Computed values

RPBE predicts that Mg solute at the fcc Cu Σ3 (112)[11̄0] STGB (boundary loaded with 1.6 solute atoms per nm²) (remark: the same calculation in r2SCAN missed its lab check) has a segregation energy at the most stable site, relative to the most stable site in bulk Cu (negative = bound) of -0.29 eV.